Computed values

r2SCAN predicts that ZrN (Fm-3m, #225) (stretched along [211], otherwise unconstrained) has a Young's modulus E in the linear elastic regime of 357 GPa.